Computed values

formula & system & theory & remark & energy of the transition state relative to the neutral dangling bond alone, H2 in the gas and an electron at the conduction edge of GaAs [eV] \\
\hline
dangling bond on an As atom bonded to two Ga and one As, near the interface of Al2O3 deposited on the As-terminated GaAs(001) surface & 1.2 Å into the GaAs from interface 1, the upper As-terminated (001) face of GaAs against Al2O3, total charge -1, reaction: As-H + H in a bond of the channel → bare As + H2 & HISS & one path at one site in one model; the bonds that change differ from those named; more than one step, with one saddle converged; not checked against measurements & -0.08 \\